Simulation summary

Q: What does LDA give for monoclinic Sc5GeSe5 (C2/m)?
A: The calculated electronic band gap is 0.00 eV.

Task: estimate the HSE result for the trigonal Cd2MgS2Te(11-20) surface (P3m1) (film thickness 6.4 Å).
Answer: calculated electronic band gap 2.60 eV